Calculated properties

crystal & space group & system & theory & remark & E$_{surf}$ [J/m²] \\
\hline
Pd$_3$Sc$_2$Y(110) surface & P4/mmm & t$_{film}$ = 4.7 Å & r2SCAN & - & 1.14 \\
AlFe$_2$(001) surface & I4$_1$/amd & t$_{film}$ = 22.3 Å & HSE06 & doubtful: it includes the strain energy of another functional's geometry & 1.86 \\